## Cd2Zn4SeS5 (#1), +2% [001] uniaxial strain
DFT (r2SCAN) results
volume: 22.0 Å³ per atom

## LiRuCl6 (#2)
DFT (PBEsol) results
volume: 21.1 Å³ per atom